Calculated properties

1. CH3(ads) on Rh(111) at a preadsorbed hfac coverage of 1.3 nm⁻², 1.57 nm² cell, hfac: hexafluoroacetylacetonate: rev-vdW-DF2 shortest bond from adsorbate C to surface Rh 2.25 Å, C-H bond length within the adsorbate 1.12 Å